DFT results

According to r²SCAN, V4O9 [#62] has a maximum local magnetic moment of 0.59 Bohr magnetons, a magnetization of 0.16 T, an absolute value of the spin polarization at EF of 100 % and an energy advantage of parallel spin alignment over the best alternative arrangement of 4 meV per magnetic atom.